PBEsol+SOC predicts that CoPtNiGa [P4/nmm] has a magnetization M of 0.42 μB/atom.
r2SCAN+rVV10 predicts that Y2FePt3Si4 [P-4m2] has a cell volume per atom of 16.4 Å³/atom.